DFT results

2H-tungsten(IV) selenide in P6$_{3}$/mmc, hydrogen at an interstitial site, D$_{3h}$-symmetric center with q = +1, 2H host with measured lattice constants | DFT-PBEsol | interatomic distance d_H–W from the defect H, averaged over 3 adjacent W atoms: 1.913 Å